DFT results

hybrid DFT (HSE06) run on CdGaAsSe [R3m] finished: computed lowest direct bandgap = 0.939 eV, reciprocal of the direction-averaged inverse hole effective mass = 0.132 mₑ
hybrid DFT (HSE06) run on Sr₃Ga₃Ge₂SbO₁₄ [P321], (0001) in-plane biaxial strain of +1.5% finished: computed lowest direct bandgap = 5.055 eV
PBEsol+D3(BJ) run on ordered Ba₀.₂₅Ca₀.₇₅Se [Cmmm] finished: computed lowest direct bandgap = 1.860 eV
hybrid DFT (HSE06) run on Ba₂CN₂F₂ [P-3m1] finished: computed lowest direct bandgap = 4.786 eV
r2SCAN+SOC run on AgTlS₂ [P-4m2] (remark: doubtful: the gap is so narrow that the bands may be crossed or inverted) finished: computed lowest direct bandgap = 0.039 eV
vdW-DF-cx run on ordered Cs₀.₅Rb₀.₅LiSe [P4mm] finished: computed lowest direct bandgap = 2.556 eV
HISS run on Sb₂Se₃ [P2₁/m] finished: computed lowest direct bandgap = 0.879 eV [experiment: Sb2Se3 (Pnma): smallest direct gap = 1.22 eV]
DFT (PBEsol) run on CdAgGaSe₂S [P1], at the lattice parameters of MgAgGaSe₂S (remark: doubtful: the gap is so narrow that the bands may be crossed or inverted) finished: computed lowest direct bandgap = 0.099 eV